DFT (r2SCAN) run on amorphous indium gallium zinc oxide with an atomic ratio of In:Ga:Zn = 5:1:6, O atom (neighbours Zn at 1.88 Å (which has 3 O), In at 2.04 Å (3 O), In at 2.15 Å (6 O); 2.84 Å from the defect) at an O vacancy holding one H (charge 0; as H on metal; the missing O was bonded to 1 In, 1 Ga and 1 Zn; nearest metals Ga at 2.0 Å, In at 2.1 Å, Zn at 2.5 Å, Zn at 3.3 Å and Zn at 3.7 Å) (remark: a learned potential made the glass; it may ionize in a larger cell; this form is never the stable one in HSE06) finished: net s spin on the atom (in its PAW sphere) = 0.003 electrons, net p spin on the atom (in its PAW sphere) = 0.054 electrons
HSE06 on r2SCAN geometries run on InGaZnO₄ (amorphous, quench rate = 270 K/ps), H atom (neighbours Ga at 1.59 Å (which has 4 O), Ga at 1.74 Å (3 O); nearest O at 2.39 and 2.49 Å) at an O vacancy holding one H (charge 0; as H on metal; the missing O was bonded to 1 In and 2 Ga; nearest metals Ga at 1.7 Å, Ga at 1.7 Å, Zn at 2.9 Å, In at 3.4 Å and Zn at 3.5 Å) (remark: a learned potential made the glass; this form is never the stable one in HSE06) finished: net s spin on the atom (in its PAW sphere) = 0.001 electrons
DFT (r2SCAN) run on amorphous indium gallium zinc oxide with an atomic ratio of In:Ga:Zn = 1:2:1, Ga atom (neighbours O at 1.78, 1.79 and 1.89 Å; nearest metal Zn at 2.73 Å; 1.83 Å from the defect) at an O vacancy with one H 3.8 Å away (charge 0; as H on metal; the missing O was bonded to 1 In and 2 Ga; the metals nearest to the vacant site are In at 1.5 Å, Ga at 1.8 Å, Zn at 2.3 Å, Ga at 2.8 Å and Zn at 3.7 Å) (remark: a learned potential made the glass; this form is never the stable one in HSE06) finished: net s spin on the atom (in its PAW sphere) = 0.025 electrons, net p spin on the atom (in its PAW sphere) = 0.063 electrons, net d spin on the atom (in its PAW sphere) = 0.017 electrons